Calculated properties

| Crystal | Symmetry | Functional | Result |
|---|---|---|---|
| Nd2Te4O11 | C2/c | r²SCAN | electron density of states mass 3.8 m_e; effective density of conduction states at 300 K 1.9e+20 per cm³; distance to the next conduction band 0.02 eV; hole mass 2.1 m_e; hole density of states mass 2.2 m_e; effective density of valence states at 300 K 8.5e+19 per cm³ |
| Ba3SnN | Pm-3m | r2SCAN+rVV10 | states at Fermi level with spin-orbit coupling 1.28 per eV per atom |